[r²SCAN] IrScO4 (I4_1md): degree of spin polarisation of a current flowing in the best direction = 47 %, largest altermagnetic splitting between spin-up and spin-down bands = 0.47 eV, mean altermagnetic spin-splitting energy ⟨ΔE⟩ = 0.136 eV, altermagnetic (AM) stabilisation energy ΔE = min(E_non-AM) − min(E_AM) = 16.2 meV per magnetic atom
[r²SCAN+U] nickel tellurite (NiTeO3) (P6_3): degree of spin polarisation of a current flowing in the best direction = 0.00 %, largest altermagnetic splitting between spin-up and spin-down bands = 0.00 eV, mean altermagnetic spin-splitting energy ⟨ΔE⟩ = 0.000 eV, altermagnetic (AM) stabilisation energy ΔE = min(E_non-AM) − min(E_AM) = -5.0 meV per magnetic atom
[r²SCAN+U] MnCuTeO4F2 (Pna2_1) (remark: not an altermagnet): degree of spin polarisation of a current flowing in the best direction = 0.00 %, largest altermagnetic splitting between spin-up and spin-down bands = 0.00 eV, mean altermagnetic spin-splitting energy ⟨ΔE⟩ = 0.000 eV
[r²SCAN+U] copper metavanadate (CuV2O6) (P-1) (remark: not an altermagnet): degree of spin polarisation of a current flowing in the best direction = 0.00 %, largest altermagnetic splitting between spin-up and spin-down bands = 0.00 eV, mean altermagnetic spin-splitting energy ⟨ΔE⟩ = 0.000 eV
[r²SCAN] MoMnLiO4F (P-1) (remark: not an altermagnet): degree of spin polarisation of a current flowing in the best direction = 0.00 %, largest altermagnetic splitting between spin-up and spin-down bands = 0.00 eV, mean altermagnetic spin-splitting energy ⟨ΔE⟩ = 0.000 eV
[r²SCAN] Cr2NiS4 (C2/m): degree of spin polarisation of a current flowing in the best direction = 0.00 %, largest altermagnetic splitting between spin-up and spin-down bands = 0.00 eV, mean altermagnetic spin-splitting energy ⟨ΔE⟩ = 0.000 eV
[r²SCAN] Fe2Al3Si (Fd-3m) (remark: not an altermagnet): degree of spin polarisation of a current flowing in the best direction = 0.00 %, largest altermagnetic splitting between spin-up and spin-down bands = 0.00 eV, mean altermagnetic spin-splitting energy ⟨ΔE⟩ = 0.000 eV
[r²SCAN] Fe4TbSi2 (Pnnm): degree of spin polarisation of a current flowing in the best direction = 0.00 %, largest altermagnetic splitting between spin-up and spin-down bands = 0.00 eV, mean altermagnetic spin-splitting energy ⟨ΔE⟩ = 0.000 eV, altermagnetic (AM) stabilisation energy ΔE = min(E_non-AM) − min(E_AM) = -20.2 meV per magnetic atom
[r²SCAN+U] ordered CrBr1.5Cl1.5 (R32) (remark: not an altermagnet): degree of spin polarisation of a current flowing in the best direction = 0.00 %, largest altermagnetic splitting between spin-up and spin-down bands = 0.00 eV, mean altermagnetic spin-splitting energy ⟨ΔE⟩ = 0.000 eV
[r²SCAN+U] VMnO4 (P2_1): degree of spin polarisation of a current flowing in the best direction = 0.00 %, largest altermagnetic splitting between spin-up and spin-down bands = 0.00 eV, mean altermagnetic spin-splitting energy ⟨ΔE⟩ = 0.000 eV, altermagnetic (AM) stabilisation energy ΔE = min(E_non-AM) − min(E_AM) = -7.1 meV per magnetic atom
[r²SCAN+U] LiNi5CoO8 (Immm) (remark: not an altermagnet): degree of spin polarisation of a current flowing in the best direction = 0.00 %, largest altermagnetic splitting between spin-up and spin-down bands = 0.00 eV, mean altermagnetic spin-splitting energy ⟨ΔE⟩ = 0.000 eV
[r²SCAN] perovskite VTbO3 (Pnma) (remark: not an altermagnet, but too close in energy to one to be ranked): degree of spin polarisation of a current flowing in the best direction = 0.00 %, largest altermagnetic splitting between spin-up and spin-down bands = 0.00 eV, mean altermagnetic spin-splitting energy ⟨ΔE⟩ = 0.000 eV
[r²SCAN+U] CuMoO3 (C2/c) (remark: not an altermagnet): degree of spin polarisation of a current flowing in the best direction = 0.00 %, largest altermagnetic splitting between spin-up and spin-down bands = 0.00 eV, mean altermagnetic spin-splitting energy ⟨ΔE⟩ = 0.000 eV
[r²SCAN] CoNbAs (Pnma): degree of spin polarisation of a current flowing in the best direction = 0.00 %, largest altermagnetic splitting between spin-up and spin-down bands = 0.00 eV, mean altermagnetic spin-splitting energy ⟨ΔE⟩ = 0.000 eV, altermagnetic (AM) stabilisation energy ΔE = min(E_non-AM) − min(E_AM) = -25.9 meV per magnetic atom
[r²SCAN+U] NiMn2O6 (P42/mnm) (remark: not an altermagnet): degree of spin polarisation of a current flowing in the best direction = 0.00 %, largest altermagnetic splitting between spin-up and spin-down bands = 0.00 eV, mean altermagnetic spin-splitting energy ⟨ΔE⟩ = 0.000 eV
[r²SCAN+U+rVV10] orthorhombic copper germanate (remark: not an altermagnet): degree of spin polarisation of a current flowing in the best direction = 0.00 %, largest altermagnetic splitting between spin-up and spin-down bands = 0.00 eV, mean altermagnetic spin-splitting energy ⟨ΔE⟩ = 0.000 eV